amorphous InGaZnO4 of low density (5.53 g/cm³), O atom (bonded to 2 In and 1 Ga; 3.21 Å from the defect) at an O vacancy (charge +2; the missing O was bonded to 2 In and 1 Ga; nearest metals In at 2.4 Å, In at 2.5 Å, Ga at 2.9 Å, Ga at 3.0 Å and Zn at 3.1 Å) / r2SCAN (remark: such values missed their lab check; a learned potential made the glass) / NQCC C_Q for ¹⁷O: 5.42 MHz / quadrupolar asymmetry parameter η_Q: 0.40
amorphous Ga-Zn oxide (Ga:Zn = 5:1), O atom (bonded to 3 Ga and 1 Zn at 1.87 to 2.14 Å), defect-free, quenched sample 1 / HSE06 on r2SCAN geometries (remark: such values missed their lab check; a learned potential made the glass) / NQCC C_Q for ¹⁷O: 1.91 MHz
non-crystalline In–Ga–Zn oxide with [In]:[Ga]:[Zn] = 2:1:1, O atom (bonded to 1 Ga and 2 Zn; to 1 Ga and 3 Zn without the defect; 3.32 Å from the defect) at an O vacancy (charge +2; the missing O was bonded to 1 In, 2 Ga and 1 Zn; nearest metals Ga at 2.1 Å, Ga at 2.2 Å, In at 2.7 Å, Ga at 3.0 Å and Zn at 3.1 Å) / r2SCAN (remark: such values missed their lab check; a learned potential made the glass; includes a lasting rearrangement of the glass) / NQCC C_Q for ¹⁷O: 5.43 MHz / quadrupolar asymmetry parameter η_Q: 0.43
non-crystalline In–Ga–Zn oxide with [In]:[Ga]:[Zn] = 5:1:6, O atom (bonded to 2 In and 1 Zn; 2.49 Å from the defect) at an O vacancy holding one H (charge +1; as H on metal; the missing O was bonded to 3 In; nearest metals In at 2.1 Å, In at 2.3 Å, In at 2.6 Å, In at 2.9 Å and In at 3.3 Å) / r2SCAN (remark: such values missed their lab check; a learned potential made the glass) / NQCC C_Q for ¹⁷O: -4.95 MHz / quadrupolar asymmetry parameter η_Q: 0.83
amorphous InGaO_x (In/Ga = 1/5), O atom (bonded to 3 Ga at 1.86 to 1.90 Å), non-defective cell, melt-quench realization 2 / r2SCAN (remark: such values missed their lab check; a learned potential made the glass) / NQCC C_Q for ¹⁷O: 4.74 MHz / quadrupolar asymmetry parameter η_Q: 0.26
non-crystalline In–Ga–Zn oxide with [In]:[Ga]:[Zn] = 4:1:1, O atom (bonded to 4 In; 3.52 Å from the defect) at an O vacancy (charge +2; the missing O was bonded to 3 In and 1 Zn; nearest metals In at 2.4 Å, In at 2.6 Å, Zn at 2.6 Å, In at 2.7 Å and In at 3.3 Å) / r2SCAN (remark: such values missed their lab check; a learned potential made the glass) / NQCC C_Q for ¹⁷O: -2.41 MHz / quadrupolar asymmetry parameter η_Q: 0.89
non-crystalline In–Ga–Zn oxide with [In]:[Ga]:[Zn] = 1:1:4, O atom (bonded to 1 In, 1 Ga and 2 Zn; 2.67 Å from the defect) at interstitial H (charge +1; as a hydroxyl; nearest metals Zn at 2.4 Å, Ga at 2.5 Å, Zn at 2.7 Å, Zn at 2.7 Å and Zn at 2.7 Å) / r2SCAN (remark: such values missed their lab check; a learned potential made the glass; includes a lasting rearrangement of the glass) / NQCC C_Q for ¹⁷O: 3.49 MHz / quadrupolar asymmetry parameter η_Q: 0.07
non-crystalline In–Ga–Zn oxide with [In]:[Ga]:[Zn] = 2:3:1, O atom (bonded to 1 In and 2 Ga; 2.60 Å from the defect) at interstitial H (charge -1; as H on metal; nearest metals Ga at 1.6 Å, In at 2.2 Å, Ga at 3.0 Å, Zn at 3.0 Å and Ga at 3.3 Å) / r2SCAN (remark: such values missed their lab check; a learned potential made the glass; usually not the lowest form at this charge; includes a lasting rearrangement of the glass) / NQCC C_Q for ¹⁷O: 5.65 MHz / quadrupolar asymmetry parameter η_Q: 0.40